DFT results

At the HSE06 hybrid DFT level, the Mn-Fe-Pt-Ni compound Mn2FePtNi4 (P-1) (remark: doubtful: it includes the strain energy of another functional's geometry) shows an E_mix (ref. Fe3PtNi4 and Mn3PtNi4, both C2/m) of 79.70 meV atom⁻¹.